Computed values

At the r²SCAN level, orthorhombic W-Mo compound WMo5 [Cmmm] shows a lattice constant a of 3.156 Å, a lattice constant b of 13.39 Å, a lattice constant c of 4.457 Å, a density of 11.71 g/cm³ and a mean distance to the nearest neighbour of 2.731 Å.